First-principles data

hafnium titanium carbide Hf2TiC2 (space group C2/m), (001) slab, d_slab = 11.7 Å by r²SCAN+SOC (remark: doubtful: it includes the strain energy of another functional's geometry) => surface energy σ 2.17 J/m²
cesium zinc indium phosphide CsZnInP2 (space group C2/m), (110) slab, d_slab = 11.9 Å by MS-PBEl (remark: doubtful: it includes the strain energy of another functional's geometry) => surface energy σ 0.41 J/m²
(010) Sr3SSe2 surface (space group Immm), d_slab = 12.3 Å by rSCAN (remark: doubtful: it includes the strain energy of another functional's geometry) => surface energy σ 0.41 J/m²
(110) intermetallic Rh5Pt3 surface (space group P4/mmm), d_slab = 7.7 Å by GGA-PBEsol => surface energy σ 2.59 J/m²
(100) intermetallic Ba2Au surface (space group I4/mcm), d_slab = 11.8 Å by PET-MAD-S 1.6 (machine-learned potential) => surface energy σ 0.36 J/m²
zirconium telluride ZrTe2 (space group C2/m), (010) slab, d_slab = 5.8 Å by GGA-PBEsol => surface energy σ 0.98 J/m²
cobalt zirconium germanide Co2ZrGe2 (space group I4/mmm), (100) slab, d_slab = 7.5 Å by GGA-PBEsol => surface energy σ 2.36 J/m²
palladium telluride Pd2Te3 (space group R-3m), (11-20) slab, d_slab = 8.2 Å by PET-OMat-S (machine-learned potential) => surface energy σ 0.51 J/m²
LaCoSi3 (space group I4mm), (100) surface, 8.3 Å film by r²SCAN => surface energy σ 1.27 J/m²
(110) intermetallic Zr3In2Al surface (space group P4/mmm), d_slab = 6.5 Å by LDA (remark: doubtful: it includes the strain energy of another functional's geometry) => surface energy σ 1.65 J/m²
(110) Ag2SiAs2 surface (space group I-42d), d_slab = 7.2 Å by HSE => surface energy σ 0.48 J/m²
(110) intermetallic Mg2NiCu surface (space group Fm-3m), d_slab = 8.7 Å by HSE (remark: doubtful: it includes the strain energy of another functional's geometry) => surface energy σ 1.08 J/m²